First-principles data

Task: estimate the r2SCAN result for Ga₄Zn₃NiSr₂ (P4̄m2).
Answer: real part ε_1 of the complex permittivity for 633 nm light -10 and imaginary part of the dielectric function at 633 nm 13